DFT results

According to BLYP, Pt5Cu (P-6m2) has a density of electronic states g(E) within roughly 0.2 eV on either side of the Fermi level of 1.302 states/eV per atom.
At the r2SCAN level, A15 triniobium aluminide (Pm3̄n) (-1.5% uniaxial strain parallel to [001]) shows a density of electronic states g(E) within roughly 0.2 eV on either side of the Fermi level of 1.379 states/eV per atom, an E(ε) − E(0) of 0.353 meV per atom and a uniaxial normal stress (compression negative) of -2.008 GPa.
According to HSE06, AsCu₃S₄ (P4̄3m) (-2% isotropic strain within the (111) plane) has a density of electronic states g(E) within roughly 0.2 eV on either side of the Fermi level of 0.088 states/eV per atom.
According to r2SCAN, PtSe₂Te₂Ti (P3m1) has a density of electronic states g(E) within roughly 0.2 eV on either side of the Fermi level of 0.283 states/eV per atom.
According to r2SCAN, Pb₂NbO₄ (lead niobium oxide) (I4/mmm) has a density of electronic states g(E) within roughly 0.2 eV on either side of the Fermi level of 0.391 states/eV per atom.
According to PBEsol, Nb₂Se₃ (niobium selenide) (P2₁/m) (+2.4% isotropic strain within the (100) plane) has a density of electronic states g(E) within roughly 0.2 eV on either side of the Fermi level of 0.516 states/eV per atom, an E(ε) − E(0) of 10.32 meV per atom and an average in-plane stress (tensile positive) of 3.468 GPa.
According to TM, intermetallic Sc₅In₃ (P4/mmm) has a density of electronic states g(E) within roughly 0.2 eV on either side of the Fermi level of 1.045 states/eV per atom.
At the PBEsol level, Ga₃O (gallium oxide) (P6₃22) shows a density of electronic states g(E) within roughly 0.2 eV on either side of the Fermi level of 0.194 states/eV per atom.
At the vdW-DF-cx level, intermetallic TiMoCo (Imm2) shows a density of electronic states g(E) within roughly 0.2 eV on either side of the Fermi level of 1.101 states/eV per atom and an average electron speed at the Fermi level of 2.414 10⁵ m/s.
At the HSE06 level, TaAu5 (Cmmm) shows a density of electronic states g(E) within roughly 0.2 eV on either side of the Fermi level of 0.497 states/eV per atom, an isotropic shear modulus μ (Hill approximation) of 33.38 GPa, an isotropic Young's modulus in the Voigt–Reuss–Hill (VRH) scheme of 93.82 GPa, an isotropic Poisson ratio (VRH) of 0.405, a longitudinal wave velocity of the polycrystalline aggregate of 3.376 km/s and a polycrystalline transverse sound velocity of 1.347 km/s.
According to r2SCAN, intermetallic LuNb₂Al₄ (I4/mmm) has a density of electronic states g(E) within roughly 0.2 eV on either side of the Fermi level of 0.425 states/eV per atom.
At the r2SCAN level, intermetallic PtGa (Pm3̄m) shows a density of electronic states g(E) within roughly 0.2 eV on either side of the Fermi level of 0.362 states/eV per atom and an average electron speed at the Fermi level of 8.665 10⁵ m/s.
At the v2-sregTM level, intermetallic Mn₅Ir₄ (I4/mmm) (under an applied pressure of 12 GPa) (remark: not the ground state) shows a density of electronic states g(E) within roughly 0.2 eV on either side of the Fermi level of 1.062 states/eV per atom, a spin polarisation near the Fermi level of -0.15 % and a maximum local spin moment of 2.101 μ_B.
According to r²SCAN+rVV10, Ru2Cu3 (R-3m) has a density of electronic states g(E) within roughly 0.2 eV on either side of the Fermi level of 0.750 states/eV per atom.
At the PBEsol level, Mo6AlSi (P4/mmm) shows a density of electronic states g(E) within roughly 0.2 eV on either side of the Fermi level of 0.840 states/eV per atom.
At the r2SCAN level, intermetallic FePt₂Ni (P4/mmm) (-1.5% isotropic strain within the (001) plane) shows a density of electronic states g(E) within roughly 0.2 eV on either side of the Fermi level of 0.572 states/eV per atom, an average electron speed at the Fermi level of 4.519 10⁵ m/s, a spin polarisation near the Fermi level of -51.63 %, a maximum local spin moment of 3.483 μ_B, an E(ε) − E(0) of 6.253 meV per atom and an average in-plane stress (tensile positive) of -5.171 GPa.
At the PBEsol level, intermetallic Ni₃Pt₄Cu (P4/mmm) (+3% uniaxial strain parallel to [001]) shows a density of electronic states g(E) within roughly 0.2 eV on either side of the Fermi level of 1.387 states/eV per atom, a spin polarisation near the Fermi level of -45.19 %, a maximum local spin moment of 0.697 μ_B, a MAE (positive for easy axis) of 0.192 meV per atom, a uniaxial magnetocrystalline anisotropy constant K_u (positive for easy axis) of 2.357 MJ/m³ and an orbital moment of the most magnetic element of 0.016 μ_B.
At the PBEsol+SOC level, LaPt2Zn2 (P4/mmm) shows a density of electronic states g(E) within roughly 0.2 eV on either side of the Fermi level of 0.487 states/eV per atom.
At the r²SCAN+rVV10 level, intermetallic Fe₅Ga (C2/m) (NM calculation) shows a density of electronic states g(E) within roughly 0.2 eV on either side of the Fermi level of 1.411 states/eV per atom.
According to EV93, HfS₂Se₄Ta₂ (P3m1) has a density of electronic states g(E) within roughly 0.2 eV on either side of the Fermi level of 0.586 states/eV per atom.
According to PBEsol, GeLa₂Pd₄Sb₃ (P4̄m2) (remark: doubtful) has a density of electronic states g(E) within roughly 0.2 eV on either side of the Fermi level of 0.377 states/eV per atom.
At the LDA level, SnHg₂ZnTe₄ (tin mercury zinc telluride) (R3m) shows a density of electronic states g(E) within roughly 0.2 eV on either side of the Fermi level of 0.271 states/eV per atom.
According to PBEsol, PbGe₃ (lead germanide) (P4̄m2) (-1% isotropic strain within the (110) plane) has a density of electronic states g(E) within roughly 0.2 eV on either side of the Fermi level of 0.115 states/eV per atom, an E(ε) − E(0) of 1.304 meV per atom and an average in-plane stress (tensile positive) of -0.793 GPa.
At the optB88-vdW level, ordered Ta₀.₆Nb₀.₄C (Immm) (+1.5% isotropic strain within the (010) plane) shows a density of electronic states g(E) within roughly 0.2 eV on either side of the Fermi level of 0.353 states/eV per atom.